{"compound": "GaAgS₂", "space_group": "P3m1, trigonal", "system": "-3% uniaxial strain along [11-20]", "method": "GLLB-SC", "remark": "doubtful: the cells may differ in a second way, such as a distortion that only some of them made, so their differences needn't come from the stated change", "average electron effective mass [m₀]": 0.16}
{"compound": "AgBi2", "space_group": "P-3m1", "system": "on the lattice of HgBi2", "method": "vdW-DF2", "remark": "doubtful: it relaxed to a cell whose proportions differ from the given one's by over 8%", "electronic density of states near the Fermi level (within about 0.2 eV) [states/eV per atom]": 0.716, "average Fermi velocity [10⁵ m/s]": 5.825}
{"compound": "In₃Y₃Si", "space_group": "Imm2, orthorhombic", "system": "on the lattice of La3In3Si", "method": "PBEsol", "nearest-neighbor distance averaged over all atoms [Å]": 2.943, "average distance from the Y site to its first coordination shell [Å]": 3.370}
{"compound": "Ga₆ZrMg", "space_group": "C2/m, monoclinic", "system": "C2/m order", "method": "r2SCAN+D3(BJ)-ATM", "theoretical Eg [eV]": 0.0}